Simulation summary

At the the study of doping limits (r2SCAN+rVV10, against HSE06's band edges) level, cadmoselite (cadmium(II) selenide) shows a n-type doping limit below the conduction-band bottom of -0.858 eV and a p-type doping limit above the valence-band top of -0.22 eV.
At the the study of doping limits (r2SCAN, against HSE06's band edges) level, Cu$_{2}$HgGeSeS$_{3}$ (Cm) shows a n-type doping limit below the conduction-band bottom of 0.14 eV, a p-type doping limit above the valence-band top of 0.17 eV and a higher doping limit of 0.17 eV.